[r2SCAN] TiWRu6 (P4/mmm) (remark: doubtful: it includes the strain energy of another functional's geometry): formation energy = -0.10 eV per atom
[optB88-vdW] Sc3TaN4 (Cmmm): formation energy = -2.02 eV per atom
[PBEsol] InGaAl3P5 (R3m): formation energy = -0.45 eV per atom
[HSE06] BaIn2Sb (P4mm): formation energy = -0.58 eV per atom
[PBEsol] BaMgO2 (Pnma): formation energy = -2.66 eV per atom
[LDA] zinc silicon nitride (ZnSiN2) (R-3m) (remark: doubtful: it includes the strain energy of another functional's geometry): formation energy = -0.67 eV per atom
[LDA] As4SeS3Br4 (Cm): formation energy = -0.47 eV per atom
[r2SCAN+D3(BJ)] InSc3SeTe5 (R3m): formation energy = -1.19 eV per atom
[LDA] TaNb2MoP4 (P3m1): formation energy = -1.00 eV per atom
[LDA] RbNaSe (P4/nmm): formation energy = -1.14 eV per atom
[r2SCAN] Ba2Ag2Se3 (C2/m): formation energy = -1.41 eV per atom
[r2SCAN] HfCr2SiC4 (P3m1): formation energy = 0.18 eV per atom
[PBEsol] Ba2CuAgO3 (Cm): formation energy = -1.61 eV per atom
[PET-OMat-S (machine-learned potential)] magnesium cyanamide (MgCN2) (P6_3/mmc): formation energy = -0.71 eV per atom [experiment: MgCN2 (R-3m): formation enthalpy -0.654 eV/atom (298 K)]
[SevenNet-0 (machine-learned potential)] FeCuZn6 (P4/mmm) (remark: not the ground state): formation energy = -0.02 eV per atom
[r2SCAN+SOC] Ta2AlC MAX phase (P6_3/mmc): formation energy = -0.62 eV per atom
[HSE06] Sc2TiN2 (Immm): formation energy = -1.57 eV per atom
[PBEsol+D3] In2Al5As5Bi2 (R3m) (remark: doubtful: it includes the strain energy of another functional's geometry): formation energy = -0.19 eV per atom
[r2SCAN] Bi3O4Br (P4/mmm): formation energy = -1.31 eV per atom
[BEEF-vdW] Zr2MoPd (P4/mmm): formation energy = -0.40 eV per atom
[PBEsol] SbO2At (Cmcm) (remark: doubtful: it includes the strain energy of another functional's geometry): formation energy = -0.66 eV per atom
[LDA] Pd5AlGe (P4/mmm) (remark: doubtful: it includes the strain energy of another functional's geometry): formation energy = -0.57 eV per atom
[PET-OMat-S (machine-learned potential)] Cd4HgTe5 (I-4m2): formation energy = -0.40 eV per atom
[PBEsol] TaNiGe (P63mc): formation energy = -0.41 eV per atom